We ran r2SCAN+rVV10 on SnGeSe2 (P21/c) (temperature: 300) and found that its κL along the highest-κ direction at 300 K (r2SCAN, BTE) is 2.42 W/(m·K), its lattice contribution to the thermal conductivity at 300 K (directional average, single isotope per element, r2SCAN + BTE) is 1.61 W/(m·K), its fractional four-phonon contribution to the inverse lifetime of heat-carrying phonons at 300 K from Boltzmann transport theory at the r2SCAN level is 11.5 %, its phonon mean free path at 50% cumulative lattice thermal conductivity at 300 K (BTE, r2SCAN) is 18.2 nm, its κL along a at 300 K (BTE, r2SCAN) is 1.79 W/(m·K) and its phonon thermal conductivity along b at 300 K from r²SCAN Boltzmann transport calculations is 0.88 W/(m·K).
When SrC3F (P-3m1, No. 164) is calculated with r²SCAN, the density is 3.63 g/cc, the decomposition energy (negative if stable) is 43 meV/atom, the crystal binding energy relative to isolated atoms is 6.39 eV atom⁻¹ and the DOS at EF is 0.20 per eV per atom.
When LuCdF5 (R-3) is calculated with PBE0, the static εr is 12.7.
We ran r²SCAN on CdBeS2(102) (I-42d, No. 122) and found that its E_surf is 0.52 J/m^2.
We ran r²SCAN on Lu3Sc4MgIr8 (Pmmm, No. 47) and found that its density is 13.79 g/cc, its decomposition energy (negative if stable) is 11 meV/atom, its crystal binding energy relative to isolated atoms is 6.48 eV atom⁻¹ and its DOS at EF is 0.18 per eV per atom.
We ran Boltzmann equation in PET-OMat, on a structure that the potential relaxed and DFT didn't on PbCuGe2O6 (Pbca, No. 61) (temperature: 300) and found that its directionally averaged lattice contribution to the thermal conductivity at 300 K (MLFF + BTE) is 1.03 W/(m·K), its lattice thermal conductivity along the most conductive direction at 300 K from the Boltzmann transport equation with a machine-learned potential is 1.40 W/(m·K), its phonon thermal conductivity κph in the direction where it is lowest, from the Boltzmann equation with an ML potential at 300 K is 0.71 W/(m·K), its κL,max/κL,min at 300 K (MLIP, BTE) is 1.96, its orientation-averaged phonon thermal conductivity at 300 K excluding phonon-isotope scattering (BTE with MLIP force constants) is 1.04 W/(m·K) and its MLIP-BTE average phonon linewidth normalized by frequency at 300 K is 4.82 %.
When La6Y5ScO18 (P21/c) is calculated with HSE06, the calculated electronic band gap Eg with SOC included is 6.11 eV.
We ran r²SCAN on Fe2Si3 (P-4c2, No. 116) and found that its maximum local magnetic moment is 0.56 Bohr magnetons, its magnetic polarization J is 0.00 T and its lowest energy among non-FM spin configurations, referenced to FM is -2 meV per magnetic atom.
We ran r2SCAN+rVV10 on CHB (P4/nmm, No. 129) and found that its bulk modulus K is 74 GPa.
When stillwellite-type LaSiBO5 (P31, No. 144) is calculated with r²SCAN, the total magnetic moment per atom is 0.00 Bohr magnetons per atom.
When Bi3Se4 (R-3m) is calculated with vdW-DF3-opt2, the density is 7.75 g/cc, the decomposition energy (negative if stable) is 50 meV/atom and the DOS at EF is 0.37 per eV per atom.
We ran the bands' velocities (r2SCAN, with PBEsol's spin-orbit correction) on Hf2AsSe2 (R-3m, No. 166) (spin-orbit: if heavy) and found that its plasma frequency (r2SCAN, with any SOC correction) is 3.60 eV.